{"formula": "Ta2Nb2Pd", "sg": "I4/mmm", "xc": "DFT (r2SCAN)", "CIELAB lightness": 84, "redness (a*)": -2, "yellowness (b*)": 9, "C*": 9}
{"formula": "Y4PTe3", "sg": "Cmmm", "xc": "r2SCAN+rVV10", "CIELAB lightness": 56, "redness (a*)": 0.00, "yellowness (b*)": 0.00, "C*": 0.00}
{"formula": "Cu-Al compound CuAl2", "sg": "Pnma", "xc": "DFT (r2SCAN)", "CIELAB lightness": 88, "redness (a*)": 1, "yellowness (b*)": -2, "C*": 3}
{"formula": "Pd2IrTe4 (palladium iridium telluride)", "sg": "C2/m", "xc": "DFT (r2SCAN)", "CIELAB lightness": 79, "redness (a*)": 1, "yellowness (b*)": 2, "C*": 2}
{"formula": "Ti-Pt-Zn compound Ti2PtZn2", "sg": "I4/mmm", "xc": "DFT (r2SCAN)", "CIELAB lightness": 77, "redness (a*)": 1, "yellowness (b*)": 5, "C*": 5}
{"formula": "YCrB4 (yttrium chromium boride)", "sg": "Pbam", "xc": "DFT (r2SCAN)", "CIELAB lightness": 75, "redness (a*)": 0.00, "yellowness (b*)": 2, "C*": 2}
{"formula": "Mg3RhIn3Ge2", "sg": "P-62m", "xc": "DFT (r2SCAN)", "CIELAB lightness": 81, "redness (a*)": 2, "yellowness (b*)": -1, "C*": 2}
{"formula": "Ti-Nb-Pd compound Ti3NbPd", "sg": "C2/m", "xc": "DFT (r2SCAN)", "CIELAB lightness": 79, "redness (a*)": 3, "yellowness (b*)": 3, "C*": 4}
{"formula": "Ac4AlTe3 (actinium aluminum telluride)", "sg": "Pm-3m", "xc": "r2SCAN+rVV10", "CIELAB lightness": 63, "redness (a*)": 3, "yellowness (b*)": 9, "C*": 9}
{"formula": "SrCuGe (strontium copper germanide)", "sg": "I41md", "xc": "DFT (r2SCAN)", "CIELAB lightness": 79, "redness (a*)": 0.00, "yellowness (b*)": 15, "C*": 15}
{"formula": "TiTaSe4 (titanium tantalum selenide)", "sg": "C2/m", "xc": "r2SCAN+rVV10", "CIELAB lightness": 65, "redness (a*)": 7, "yellowness (b*)": 16, "C*": 17}
{"formula": "YInSn2", "sg": "P4/mmm", "xc": "DFT (r2SCAN)", "CIELAB lightness": 88, "redness (a*)": 1, "yellowness (b*)": 2, "C*": 3}
{"formula": "K2Ni12As7 (potassium nickel arsenide)", "sg": "P-6", "xc": "DFT (r2SCAN)", "CIELAB lightness": 79, "redness (a*)": -1, "yellowness (b*)": 12, "C*": 12}
{"formula": "Y3ScSb4 (yttrium scandium antimonide)", "sg": "Cmmm", "xc": "r2SCAN+rVV10", "CIELAB lightness": 70, "redness (a*)": 1, "yellowness (b*)": 1, "C*": 1}
{"formula": "L10 ZnPd", "xc": "DFT (r2SCAN)", "CIELAB lightness": 78, "redness (a*)": 6, "yellowness (b*)": 6, "C*": 9}
{"formula": "LaPd2Au4", "sg": "I4/mmm", "xc": "DFT (r2SCAN)", "CIELAB lightness": 77, "redness (a*)": 3, "yellowness (b*)": 4, "C*": 5}
{"formula": "Ta-Co-Cu-Al compound TaCoCuAl", "sg": "F-43m", "xc": "DFT (r2SCAN)", "CIELAB lightness": 78, "redness (a*)": -1, "yellowness (b*)": 8, "C*": 8}
{"formula": "Na-Au-Ga compound NaAu4Ga2", "sg": "P21/c", "xc": "DFT (r2SCAN)", "CIELAB lightness": 85, "redness (a*)": 0.00, "yellowness (b*)": 2, "C*": 2}
{"formula": "Pd-Pt-Al compound PdPtAl2", "sg": "P21", "xc": "DFT (r2SCAN)", "CIELAB lightness": 74, "redness (a*)": 8, "yellowness (b*)": 1, "C*": 8}
{"formula": "Ca-Ni-In compound CaNi4In2", "sg": "I4/mcm", "xc": "DFT (r2SCAN)", "CIELAB lightness": 77, "redness (a*)": -1, "yellowness (b*)": 8, "C*": 8}
{"formula": "Y6Mg5Ag", "sg": "Cmmm", "xc": "DFT (r2SCAN)", "CIELAB lightness": 78, "redness (a*)": 2, "yellowness (b*)": 0.00, "C*": 2}
{"formula": "Cu2HfSi (copper hafnium silicide)", "sg": "Cmcm", "xc": "DFT (r2SCAN)", "CIELAB lightness": 77, "redness (a*)": 1, "yellowness (b*)": 2, "C*": 3}
{"formula": "ZrNiPdAl", "sg": "P63mc", "xc": "DFT (r2SCAN)", "CIELAB lightness": 73, "redness (a*)": -4, "yellowness (b*)": -5, "C*": 6}
{"formula": "Y6GeP2Se3", "sg": "C2/m", "xc": "DFT (r2SCAN)", "CIELAB lightness": 59, "redness (a*)": 1, "yellowness (b*)": 0.00, "C*": 1}